PBEsol run on Sc8ZnCuSe2S4 (C2/m) finished: V/N = 18.1 Å³/atom
r2SCAN+rVV10 run on B-type yttrium oxide, barium substituting for yttrium (BaY) (site 2 of 3), 1 of 12 replaced finished: total spin moment ms of the cell = 1 μB, largest local spin magnetic moment μ_spin = 0.483 μB
BEEF-vdW run on Hf₃TaNb₂C₆(0 1 0) surface (C2/m), 14.4 Å thick layer finished: work function φ = 3.86 eV
LDA run on VNi₂Si₃ (P4̄m2), bismuth substituting for silicon (Bi_{Si}) (site 1 of 3), doped with 16.7% bismuth finished: density of states within about 0.4 eV of the Fermi energy = 0.754 states/eV per atom, total spin moment ms of the cell = 0.001 μB, largest local spin magnetic moment μ_spin = 0.001 μB
r2SCAN run on Sc₃CAs (Cmcm), neutral carbon vacancy (VC), supercell size: 30 atoms finished: average outward movement of the atoms coordinating the defect site = 0.100 Å, maximum host-atom displacement Δr_max = 0.168 Å
HSEsol run on hexagonal zirconium monoxide, rhenium substituting for zirconium (ReZr) (3-fold site), 1 of 18 replaced finished: density of states within about 0.4 eV of the Fermi energy = 0.180 states/eV per atom
HSE06+D3 run on Re₂SeTe₃ (P1̄), atomically thin sheet, 2 layers thick finished: calculated bandgap energy = 1.31 eV
AM05 run on A15 Mo₃Ir finished: density of states within about 0.4 eV of the Fermi energy = 1.093 states/eV per atom
r2SCAN run on CuHgF₅ (C2/m), aluminum substituting for mercury (AlHg), 1 of 4 replaced finished: total spin moment ms of the cell = 1 μB, largest local spin magnetic moment μ_spin = 1.141 μB
PBEsol run on Pd₃AgTe(0 1 0) surface (P2₁/m), 4.7 Å thick layer finished: density of states within about 0.2 eV of the Fermi energy = 0.666 states/eV per atom
r2SCAN run on Na5CuO2S (P4/mmm), Mg substituting for Cu, 1 in 4 finished: substitutional energy = -0.54 eV
HSE06 run on Ti₈C₃N₂ (C2/m), neutral antisite carbon on the nitrogen sublattice (CN), supercell size: 26 atoms finished: density of states within about 0.4 eV of the Fermi energy = 0.333 states/eV per atom
r2SCAN run on Ti₂RuNiSb₂(1 1 0) surface (I4̄2d), 4.2 Å thick layer finished: E_vac − E_CBM = 3.96 eV
HSE06 run on Sc3AlO (Pmmm) finished: calculated bandgap energy = 0.00 eV
BEEF-vdW run on Pd₂Au₂AgCu₂(0 0 1) surface (C2/m), 17.7 Å thick layer finished: work function φ = 4.92 eV
r2SCAN run on Rb₂KOCl(1 1 0) surface (Cmcm), 15.8 Å thick layer finished: ionization potential (IP) = 1.94 eV